First-principles data

## an O vacancy with added 2 H near the interface of SiO2 on the polar faces of GaN, 0.7 Å into the amorphous SiO2 from interface 1, the Ga face, (0001), of GaN against SiO2
HSE06 results
remark: one site in one model
net spin moment of the cell at charge +2: 0.00 μB

## N on O's site near the interface of SiO2 on Si(001), 0.5 Å from interface 2 in a-SiO2, coordinated by 2 Si
HSE06 results
remark: one site in one model
net spin moment of the cell at charge 0: 1 μB
N–Si bond length, the shortest bond of the N atom, in charge state 0: 1.616 Å
atomic charge of N in the intrinsic atomic orbital basis, charge state 0: -1.10 e
Hirshfeld spin on the main spin-bearing atom, N, q = 0: 0.17 μB

## complex of one nitrogen vacancy and 2 hydrogen atoms near the interface of Al2O3 on GaN(0001), 1.5 Å deep in GaN, interface 1, Ga-face (0001) GaN/Al2O3
HSE06 results
remark: one site in one model
net spin moment of the cell at charge -1: 0.00 μB

## oxygen vacancy (V_O) close to the interface of indium-terminated InP(001) with HfO2, 0.3 Å into the amorphous HfO2 from interface 1, the upper cation-terminated (001) face of InP against HfO2, at a site bonded to 1 Hf + 2 In
HSE06 results
remark: one site in one model
net spin moment of the cell at charge +2: 0.00 μB
min. Hf-In distance across vacancy (charge state +2): 3.36 Å

## one He atom on free-standing monolayer 1H-MoS2 with a vacancy of one Mo and all its six S neighbours, physisorbed
rev-vdW-DF2 on r²SCAN+rVV10 geometries results
net spin magnetic moment μ_s: 6 μB

## interstitial O near the interface of SiO2 on the polar faces of 4H-SiC, 0.7 Å into the amorphous SiO2 from interface 1, the Si face, (0001), of 4H-SiC against SiO2, bonded to 1 C + 1 Si at charge +2, bonded to 1 Si at charge -2
HSE06 results
remark: one site in one model
net spin moment of the cell at charge +2: 0.00 μB
O–C bond length, the shortest bond of the O atom, in charge state +2: 1.253 Å
atomic charge of O in the intrinsic atomic orbital basis, charge state +2: -0.35 e

## vacant O site near the interface of SiO2 on the (110) surface of Si0.75Ge0.25 strained to Si, 2.4 Å from interface 1 in a-SiO2, coordinated by 2 Si
HSE06 results
remark: one site in one model
net spin moment of the cell at charge 0: 0.00 μB
nearest Si–Si spacing across the vacancy for q = 0: 2.43 Å

## V_S–Cl complex near the a-HfO2/1L-WS2 interface, d = 1.5 Å from interface 1 into ML WS2
HSE06+D3(BJ) results
remark: one site in one model; its depth differs with its charge
net spin moment of the cell at charge -1: 0.00 μB
Cl–Hf bond length, the shortest bond of the Cl atom, in charge state -1: 2.531 Å
atomic charge of Cl in the intrinsic atomic orbital basis, charge state -1: -0.50 e

## interstitial O near the interface of amorphous Al2O3 on amorphous SiO2, 5.6 Å into the amorphous SiO2 from interface 1, bonded to 1 O + 1 Si at charge +1, bonded to 2 Si at charge -2
HSE06 results
remark: one site in one model
net spin moment of the cell at charge -1: 1 μB
O–Si bond length, the shortest bond of the O atom, in charge state -1: 1.660 Å
atomic charge of O in the intrinsic atomic orbital basis, charge state -1: -0.56 e
Hirshfeld spin on the main spin-bearing atom, O, q = -1: 0.83 μB

## one H2 molecule on free-standing graphene with a trivacancy, physisorbed
RPBE-D3(0) on r²SCAN+rVV10 geometries results
remark: the molecule can also react with the sheet
net spin magnetic moment μ_s: 1 μB

## F-decorated N vacancy near the interface of Al0.25Ga0.75N grown pseudomorphically on GaN(0001), 1.6 Å into the Al0.25Ga0.75N from interface 2, the N face, (000-1), of GaN against Al0.25Ga0.75N
HSE06 results
remark: one site in one model
net spin moment of the cell at charge +1: 1 μB
F–Al bond length, the shortest bond of the F atom, in charge state +1: 1.788 Å
atomic charge of F in the intrinsic atomic orbital basis, charge state +1: -0.46 e
Hirshfeld spin on the main spin-bearing atom, Ga, q = +1: 0.27 μB

## interstitial oxygen close to the interface of o-Hf0.5Zr0.5O2(100) with amorphous SiO2, within amorphous SiO2, 1.0 Å off interface 2, attached to 1 O in charge state q = +2, to 1 Hf and 1 Si in charge state q = -2
HSE06 results
remark: one site in one model; the defect moves or rebonds away from this site; its depth differs with its charge
net spin moment of the cell at charge -2: 0.00 μB
O–Si bond length, the shortest bond of the O atom, in charge state -2: 1.566 Å
atomic charge of O in the intrinsic atomic orbital basis, charge state -2: -0.87 e

## O interstitial (O_i) near the interface, m-HfO2(001) on a-SiO2, 6.3 Å into the monoclinic HfO2 from interface 1, bonded to 3 Hf + 1 O at charge +2, bonded to 3 Hf at charge -2
HSE06 results
remark: one site in one model
net spin moment of the cell at charge 0: 0.00 μB
d_min of the O atom (bond to O, q = 0): 1.453 Å
atomic charge of O in the intrinsic atomic orbital basis, charge state 0: -0.40 e

## Si dangling bond (backed by three O) with added Cl near the interface of SiO2 on Si0.5Ge0.5(001) strained to Si, a-SiO2 side of interface 2, d = 3.2 Å
HSE06 results
remark: one site in one model
net spin moment of the cell at charge 0: 0.00 μB
Cl–Si bond length, the shortest bond of the Cl atom, in charge state 0: 2.030 Å
atomic charge of Cl in the intrinsic atomic orbital basis, charge state 0: -0.31 e

## interstitial H near the interface of SiO2 on relaxed Si0.25Ge0.75(001), interface 1, 8.6 Å into the Si0.25Ge0.75, charge-dependent bonding: 1 Ge + 1 Si (q = +1), 1 Si (q = -1)
HSE06 results
remark: one site in one model
net spin moment of the cell at charge +1: 0.00 μB
H–Si bond length, the shortest bond of the H atom, in charge state +1: 1.568 Å
atomic charge of H in the intrinsic atomic orbital basis, charge state +1: -0.12 e

## interstitial Ga near the a-HfO2/a-In3GaZn2O8 interface, 0.0 Å into the amorphous In3GaZn2O8 from interface 2, bonded to 4 O at charge +3, bonded to 1 Ga + 3 O at charge +1
HSE06 results
remark: one site in one model
net spin moment of the cell at charge +1: 0.00 μB
Ga–O bond length, the shortest bond of the Ga atom, in charge state +1: 1.870 Å
atomic charge of Ga in the intrinsic atomic orbital basis, charge state +1: 0.48 e

## single B atom on a pristine freestanding 1H-MoS2 monolayer, position: landing site
RPBE-D3(0) on r²SCAN+rVV10 geometries results
remark: bonds of the sheet break open
net spin magnetic moment μ_s: 1 μB

## single Cl atom on a pristine freestanding 1H-WSe2 monolayer, position: landing site
RPBE-D3(0) on r²SCAN+rVV10 geometries results
net spin magnetic moment μ_s: 1 μB

## V_O–N complex near the a-La2O3/a-HfO2 interface, a-HfO2 side of interface 1, d = 0.5 Å
HSE06 results
remark: one site in one model
net spin moment of the cell at charge +4: 1 μB
N–O bond length, the shortest bond of the N atom, in charge state +4: 1.309 Å
atomic charge of N in the intrinsic atomic orbital basis, charge state +4: 0.12 e
Hirshfeld spin on the main spin-bearing atom, N, q = +4: 0.51 μB

## an O vacancy near the interface of amorphous Al2O3 on monolayer WSe2, 5.5 Å into the amorphous Al2O3 from interface 2, at a site bonded to 3 Al
HSE06+D3(BJ) results
remark: one site in one model
net spin moment of the cell at charge 0: 0.00 μB
nearest Al–Al spacing across the vacancy for q = 0: 2.54 Å

## Ca_W defect in a free-standing 2H-WSe2 monolayer
HSE06 results
remark: such sites, shapes and spins missed their lab check
total spin magnetization for charge state +1: 1 μB
d_NN(Ca–Se), q = +1: 2.73 Å
net Bader charge of Ca in the +1 charge state: 1.34 e
d_NN(Ca–Se), q = 0: 2.73 Å
net Bader charge of Ca in the 0 charge state: 1.34 e
d_NN(Ca–Se), q = -1: 2.73 Å

## interstitial H near the interface of Si3N4 on the polar faces of Al0.25Ga0.75N, 0.1 Å into the amorphous Si3N4 from interface 2, the N face, (000-1), of Al0.25Ga0.75N against Si3N4, bonded to 1 N at charge +1, bonded to 1 Si at charge -1
HSE06 results
remark: one site in one model
net spin moment of the cell at charge +1: 0.00 μB
H–N bond length, the shortest bond of the H atom, in charge state +1: 1.022 Å
atomic charge of H in the intrinsic atomic orbital basis, charge state +1: 0.32 e

## C_O with added H near the a-Al2O3/a-InGaZn4O7 interface, a-Al2O3 side of interface 1, d = 0.3 Å
HSE06 results
remark: one site in one model; the passivant doesn't stay bonded at the defect
net spin moment of the cell at charge +7: 0.00 μB

## interstitial O near the a-SiO2/a-InGaZnO4 interface, amorphous InGaZnO4 side of interface no. 1, distance 5.7 Å, bonding environment (1 In, 1 O, 1 Zn) for q = +2 and (2 Ga, 1 In, 1 Zn) for q = -2
HSE06 results
remark: one site in one model; its depth differs with its charge
net spin moment of the cell at charge +1: 1 μB
d_min of the O atom (bond to O, q = +1): 1.303 Å
atomic charge of O in the intrinsic atomic orbital basis, charge state +1: -0.35 e
Hirshfeld spin on the main spin-bearing atom, O, q = +1: 0.49 μB

## O on N's site with added H near the interface of Al2O3 on Al0.25Ga0.75N(0001), 3.6 Å into the Al0.25Ga0.75N from interface 1, the Ga face, (0001), of Al0.25Ga0.75N against Al2O3
HSE06 results
remark: one site in one model
net spin moment of the cell at charge 0: 0.00 μB

## one Br atom on free-standing 1H-MoS2 monolayer containing one O_S substitution in the upper S sublayer, at the top of the permeation barrier
rev-vdW-DF2 on r²SCAN+rVV10 geometries results
remark: bonds of the sheet break open; new bonds form within the sheet
net spin magnetic moment μ_s: 1 μB

## H interstitial defect near the HfO2–GaN(0001) interface, GaN side of interface 1 ((0001) Ga face, adjoining HfO2), distance 2.5 Å, bonded neighbors 1 N for charge +1 and 3 Ga for charge -1
HSE06 results
remark: one site in one model
net spin moment of the cell at charge 0: 1 μB
atomic charge of H in the intrinsic atomic orbital basis, charge state 0: 0.05 e
Hirshfeld spin on the main spin-bearing atom, H, q = 0: 0.36 μB

## one Se atom on free-standing monolayer 1H-WS2 with two S vacancies, one in each face and as close as they can be, at the top of the permeation barrier
rev-vdW-DF2 on r²SCAN+rVV10 geometries results
remark: bonds of the sheet break open
net spin magnetic moment μ_s: 2 μB

## single Si vacancy in the near-interface region of HfSiO4 on (001)-oriented Si, 8.6 Å into the silicon beneath its HfSiO4-covered top (001) surface (interface 1), position bonded to 4 Si
HSE06 results
remark: one site in one model
net spin moment of the cell at charge +2: 0.00 μB
nearest Si–Si spacing across the vacancy for q = +2: 3.82 Å

## one H atom on free-standing 1H-MoS2 monolayer containing one O_S substitution in the upper S sublayer, at the top of the permeation barrier
RPBE-D3(0) on r²SCAN+rVV10 geometries results
net spin magnetic moment μ_s: 1 μB

## a Ga dangling bond (backed by three N) near the interface of Si3N4 on GaN(1-100), 0.6 Å into the GaN from interface 1
HSE06 results
remark: one site in one model
net spin moment of the cell at charge +1: 0.00 μB
Ga–N bond length, the shortest bond of the Ga atom, in charge state +1: 1.887 Å
atomic charge of Ga in the intrinsic atomic orbital basis, charge state +1: 0.91 e

## silicon vacancy near the interface of ZrO2/SiO2 on the (001) surface of Si, 1.7 Å into the silicon beneath its SiO2-covered top (001) surface (interface 1), position bonded to 4 Si
HSE06 results
remark: one site in one model; the defect moves or rebonds away from this site
net spin moment of the cell at charge +2: 0.00 μB
nearest Si–Si spacing across the vacancy for q = +2: 3.00 Å